La2Lu4IrTe2 [Amm2] was studied in optPBE-vdW, where its formation energy per atom equals -0.73 eV/atom.

Mg3Au2In [P4/mmm, tetragonal] was studied in OFR2, where its formation energy per atom equals -0.42 eV/atom.

Within DFT-HSE06, WMoRu6 [P-3m1] (remark: doubtful: it includes the strain energy of another functional's geometry) is found to have a formation energy per atom of -0.08 eV/atom.

FeCo4 [P-3m1] was studied in BEEF-vdW (remark: doubtful: it includes the strain energy of another functional's geometry), where its formation energy per atom equals 0.06 eV/atom.

In8N4P2SbAs [P1, triclinic] was studied in DFT-PBEsol, where its formation energy per atom equals 0.15 eV/atom.

Within r2SCAN+SOC, Pt2Au3Ag2 [C2/m] (remark: doubtful: it includes the strain energy of another functional's geometry) is found to have a formation energy per atom of -0.04 eV/atom.

Within SOGGA, Sr2Ag2Ge [C2/c, monoclinic] (remark: doubtful: it includes the strain energy of another functional's geometry) is found to have a formation energy per atom of -0.34 eV/atom.

Within DFT (LDA), BaSrBi2O5 [Pnma, orthorhombic] (remark: doubtful: it includes the strain energy of another functional's geometry) is found to have a formation energy per atom of -2.17 eV/atom.

Ga4Al2N3P3 [R3, rhombohedral] was studied in MS1 (remark: doubtful: it includes the strain energy of another functional's geometry), where its formation energy per atom equals -0.41 eV/atom.

Within MACE-MPA-0 (machine-learned potential), CaLa2O2 [I4/mmm, tetragonal] (remark: doubtful: it relaxed to a cell whose proportions differ from the given one's by over 8%) is found to have a formation energy per atom of -2.35 eV/atom.

Within r2SCAN+D3(BJ), GeSbSe [C2/m, monoclinic] is found to have a formation energy per atom of -0.09 eV/atom.

HfZrV2C3N [P2/m, monoclinic] was studied in PET-OMAD-S (machine-learned potential), where its formation energy per atom equals -0.97 eV/atom.